Computed values

With HSE06 on r2SCAN+rVV10 geometries, we obtain for wz-AlN:Mg,Ge with 8.33% Mg and 8.33% Ge as percentages of all cation sites (zero pressure, one Al40Mg4Ge4N48 SQS) (remark: this method missed its lab check) a calculated band gap (counting any defect levels) of 4.4 eV.

With HSE06 on r2SCAN+rVV10 geometries, we obtain for Ba/Mo co-substituted Pca2₁ HfO2 (Ba on 3.12% of cation sites, Mo on 3.12% of cation sites) (stress-free boundary conditions, one quasirandom Hf30BaMoO64 simulation cell, whole-cell polarization switching that swaps polar and spacer layers) a calculated band gap (at the transition state) of 3.8 eV.